Simulation summary

At the r2SCAN+rVV10 level, CuCl(110) [F-43m] on ZnGeP2(110) [I-42d] shows a work of separation of 1.10 J/m^2, a minimum distance across the interface of 2.17 Å and a potential energy step across the interfacial dipole layer of -0.09 eV.

According to r2SCAN+rVV10, C(100) [Fd-3m] on HfO2(001) [Pbca] has a work of separation of 2.52 J/m^2, a minimum interfacial distance of 1.41 Å and a dipole potential step across the interface of 1.07 eV.

According to r2SCAN+rVV10, Gd2BiO2(001) [I4/mmm] on ZnS(100) [F-43m] (remark: this method failed a lab check: work of separation) has a work of separation of 2.62 J/m^2.

According to r2SCAN+rVV10, ScAlN2(110) [Pmc21] [wurtzite (10-10)] on BeTe(110) [F-43m] has a work of separation of 1.25 J/m^2, a minimum interfacial distance of 1.59 Å and a dipole potential step across the interface of -2.55 eV.

According to r2SCAN+rVV10, SiGe(110) [F-43m] on CuCl(110) [F-43m] has a work of separation of 1.10 J/m^2, a minimum distance across the interface of 2.27 Å and a potential energy step across the interfacial dipole layer of 0.49 eV.

According to r2SCAN+rVV10, P6/mmm ThNi2(10-11) on Fm-3m RbH(100) (remark: this method failed a lab check: work of separation) has a work of separation of 0.67 J/m^2.

According to r2SCAN+rVV10, Tc(0001) [P63/mmc] on MgCl2(0001) [P-3m1] (remark: this method failed a lab check: work of separation) has a work of separation of 0.33 J/m^2.

At the r2SCAN+rVV10 level, Pt2B(0001) [P63/mmc] on YNbO4(010) [C2/c] (remark: this method failed a lab check: work of separation) shows a work of separation of 0.79 J/m^2.

At the r2SCAN+rVV10 level, I41/amd YSi2(001) on Pm-3m FeCo(110) shows a work of separation of 3.33 J/m^2, a minimum interfacial distance of 2.16 Å and a contact potential difference of -0.48 eV.

According to r2SCAN+rVV10, NbIr(100) [P4/mmm] on Nb3Al2C(100) [P4132] has a work of separation of 4.93 J/m^2, a minimum interfacial distance of 2.01 Å and a contact potential difference of 0.55 eV.

At the r2SCAN+rVV10 level, ZnSb(010) [Pbca] on RbTbS2(10-14) [R-3m] shows a work of separation of 0.43 J/m^2, a minimum interfacial distance of 2.33 Å and a dipole potential step across the interface of 1.26 eV.

At the r2SCAN+rVV10 level, Fm-3m PbS(111) on R-3m GaGeTe(0001) shows a work of separation of 0.25 J/m^2, a minimum interfacial distance of 3.76 Å and a dipole potential step across the interface of -0.16 eV.

According to r2SCAN+rVV10, CaMoO4(001) (scheelite type) with an Au(111) overlayer (remark: this method failed a lab check: a work of adhesion's change between two substrates) has a work of separation of 0.48 J/m^2, a W_ad (capped at 2γ_metal) of 0.48 J/m^2 and a contact angle of 128 deg.

At the r2SCAN+rVV10 level, NbSb2(20-1) [C2/m] on ZnAs(001) [Pbca] (remark: this method failed a lab check: work of separation) shows a work of separation of 0.90 J/m^2.

At the r2SCAN+rVV10 level, MoB(112) (α-MoB type) with a CoAl(110) overlayer shows a work of separation of 3.90 J/m^2, a W_ad (capped at 2γ_metal) of 3.90 J/m^2, a contact angle of 63 deg and an interfacial distance of 1.65 Å.

At the r2SCAN+rVV10 level, Sb(0001) [R-3m] on Nb2B3(010) [Cmcm] shows a work of separation of 2.37 J/m^2, a minimum interfacial distance of 2.69 Å and a contact potential difference of 0.12 eV.